Al3O3N glass, reaction Al-O + H2O → Al-OH + H-O of one molecule with one Al-O bond, at one 1.77 Å bond picked for a low product, with the attacked Al bonded to 3 O and 1 N, and the leaving O to 3 Al at angles of 92° and 134° to the bond by PBE0-D3(BJ) on r2SCAN+rVV10 geometries (remark: the same calculation in r2SCAN+rVV10 missed its lab check on reaction energies; a learned potential made the glass; other bonds change too; the search is unsure in glasses with a metal; the molecule splits at another bond first) → reaction energy (from the free gas and the empty glass, negative if favourable) -1.05 eV
Hf0.5Zr0.5O2:Ce (Pca2₁, Ce on 6.25% of cation sites), (001) film at -2% biaxial strain, one quasi-random Hf15Zr15Ce2O64 cell, single domain, axis 1 the long one and 3 along the polarization as counted from fluorite by r2SCAN (remark: not checked against measurements) → piezoelectric constant d33,f of a clamped film (along its normal) -1.90 pm/V
reaction cyclo[C(CH)CCHCHCH]* → cyclo[CCCHCHCH]* + CH* on Al/Sc-terminated Al3Sc(111) by optB88-vdW//rev-vdW-DF2 (remark: the same calculation in rev-vdW-DF2 missed its lab check) → activation barrier from the adsorbed reactant 1.10 eV
HZO (Pc), titanium on the hafnium site, polar orthorhombic phase, Hf and Zr in alternate (001) planes, charge 0, atom: O with 1 Ti at 1.87 Å, 1 Hf at 2.21 Å and 1 Zr at 2.26 Å, 1.9 Å from the defect by PBEsol ΔSCF on r2SCAN geometries (remark: such values missed their lab check) → core-level O 1s binding-energy shift (relative to the same site in the perfect crystal) 0.03 eV, core-level O 1s binding-energy shift (relative to the mean over O's sites in the perfect crystal) -0.20 eV
molybdenum (Im-3m), cadmium on a lattice site by r2SCAN → relaxation volume (216-site supercell) 3.1 Å³, distance from the defect atom to the nearest Mo atom 2.80 Å, Bader charge of the Cd defect atom -0.24 e
perovskite-type SrTiO3 in which hafnium replaces 1 of the titanium atoms in 4 formula units, (001) film at -3% biaxial strain, space group P4, pseudocubic axes a ≤ b by PBEsol on r2SCAN+rVV10 geometries (remark: not checked against measurements; for one orientation of the dopants) → mean Born effective charge of Sr along a 2.47 e, mean Born effective charge of Sr along b 2.47 e, mean Born effective charge of Sr along c 2.67 e, mean Born effective charge of Hf along a 6.40 e, mean Born effective charge of Hf along b 6.40 e, mean Born effective charge of Hf along c 6.13 e
CHNH* → CNH* + H* on Ir(111) by harmonic transition-state theory on optB88-vdW//rev-vdW-DF2 (remark: the same calculation in rev-vdW-DF2 missed its lab check on barriers) → log10 of the forward rate constant in s⁻¹ (200 °C) 3.1, log10 of the forward rate constant in s⁻¹ (300 °C) 4.8, log10 of the forward rate constant in s⁻¹ (400 °C) 6.1, log10 of the backward rate constant in s⁻¹ (300 °C, per site at unit coverages) 2.6
Ru/Ta(110) (single adatom), unreacted with the surface by PBEsol (remark: the same calculation in r2SCAN+rVV10 missed its lab check) → binding energy against the free atom (positive if bound) 7.73 eV
polar Pca2₁ phase of HfO2 with 3.12 cat.% Mg and compensating vacancies on 1.56% of O sites, (001) film at 0% biaxial strain, one quasi-random Hf31MgO63 cell, lowest unconstrained path found for polarization reversal in 32 formula units by HSE06 on r2SCAN+rVV10 geometries (remark: not checked against measurements; the path passes a structure below both polar states) → switching barrier 35.4 meV per formula unit
gallium(III) nitride, hydrogen interstitial, charge +1, C3v symmetry, local vibrational mode: the highest of 2, mainly a stretch of N-H by HSE06 at r2SCAN's lattice → harmonic wavenumber 3652 cm-1
the aqueous cleavage of the Si-O bond of Si(OH)3-OSi(OH)3 (a cluster model of SiO2) by water (helped by NH3), 3 further explicit waters, etchant at 1 mol/L, associative path by r2SCAN-D4/SMD//B3LYP-D4 (remark: this method missed its lab check) → Gibbs energy of the reactant complex relative to the separated reactants (25 °C) -16.2 kJ/mol, Gibbs energy of the first transition state relative to the separated reactants (Si-O forms and H transfer, 25 °C) 33.6 kJ/mol, Gibbs energy of the intermediate relative to the separated reactants (adduct, 25 °C) 24.4 kJ/mol, Gibbs energy of the second transition state relative to the separated reactants (Si-O breaks, 25 °C) 44.5 kJ/mol, Gibbs energy of the product complex relative to the separated reactants (25 °C) 1.4 kJ/mol
bare RuAl(110), surface Ru atom (bonded to 6 Al and 4 Ru, and to Hf of the adsorbate; 0.1 Å below the adsorbate-free surface's top heavy atom) beside reacted HfCl4 (split into Cl3Hf (on Al and Ru) and Cl (on Al and Ru)), coverage 1.00 per nm² by PBEsol ΔSCF on r2SCAN+rVV10 geometries (remark: its lab check passed, but had no case like this; its calibration, in a metal, may not carry over; other products may be lower) → core-level Ru 3d5/2 binding energy (from the Fermi level, calibrated to one measured line) 278.82 eV